Calculated properties

r2SCAN+rVV10 gives a wurtzite Al0.67Sc0.33N(0001) capacitor with short-circuited Pt(111) electrodes (8 cation planes thick, ordered alloy with zigzag chains of the rarer cation, fcc Pt strained to fit the film, single domain, with 1/3 O added for each outermost cation at its top interface, polarized toward the top interface, at the interface that the polarization points away from) (remark: not checked against measurements; an interface reacted) a number of contacts from film N to electrode Pt, normalized by interface area of 10.9 per nm², a shortest contact distance between film N and electrode Pt atoms of 2.09 Å, an average N(film)–Pt(electrode) contact distance of 2.13 Å, a number of contacts from film Sc to electrode Pt, normalized by interface area of 14.5 per nm², a shortest contact distance between film Sc and electrode Pt atoms of 2.66 Å and an average Sc(film)–Pt(electrode) contact distance of 3.30 Å.